Compound  Space group  Case  Functional  Remark  Result
Hf2Ta3Si4  P21/c  -  GGA-PBEsol  -  incompressibility 195 GPa
MnFe2Si  Fm-3m  titanium dopant on an iron site (Ti(Fe)), site fraction 1/16  HSE  -  near-Fermi-level density of states (DOS, window half-width ≈ 0.4 eV) 0.354 states/eV per atom; electron spin polarization in an energy window around EF -17.41 %; net magnetic moment of the simulation cell (spin only) 57.33 μB; largest atomic spin magnetic moment 3.100 μB
Ti4Mo3  C2/m  (110) face, 8.0 Å thick layer  HSE  doubtful: it includes the strain energy of another functional's geometry  surface formation energy 2.4 J m⁻²
Y5Sc4Rh4  I4/m  (110) surface, 8.3 Å film  GGA-PBEsol  -  surface formation energy 1.3 J m⁻²
Fr11RbH4Cl8  P3m1  -  MS0  -  calculated maximum gap around the Fermi energy 3.354 eV; calculated electronic gap between occupied and empty levels 3.354 eV
ordered YSc1.5Ga0.5N3  C2/m  neutral vacancy on the scandium sublattice (V(Sc)) (site 2 of 2), 36-atom simulation cell  r²SCAN  -  mean outward relaxation of the nearest neighbours around the defect 0.192 Å; greatest distance moved by any host atom 0.429 Å
Hf2MoN3  P-6m2  oxygen dopant on a nitrogen site (O(N)) (site 3 of 3), site fraction 1/24  HSE  -  near-Fermi-level density of states (DOS, window half-width ≈ 0.4 eV) 0.387 states/eV per atom
CaMg2Al2N4  Cm  neutral vacancy on the aluminum sublattice (V(Al)) (site 2 of 2), supercell size: 27 atoms, reference: pure elements  r²SCAN  -  energy of formation 8.6 eV